Calculated properties

[G₀W₀@r2SCAN + r2SCAN relaxation energies] cubic BN, carbon-on-boron substitution (C_B) (remark: a charge may not be stable; the host's gap may be too narrow; not converged with the cell's size; not checked against measurements): (-1/0) thermodynamic transition level above the valence band edge = 5.47 eV
[r2SCAN+rVV10 with HSE06 band edges] hexagonal CdSe, tungsten-on-cadmium substitution (W_Cd) (remark: spin-orbit coupling matters here, and is left out; less sure for a partly filled d or f shell): (+1/+2) thermodynamic transition level above the valence band edge = 1.33 eV, (+1/+2) thermodynamic transition level below the conduction band edge = 0.25 eV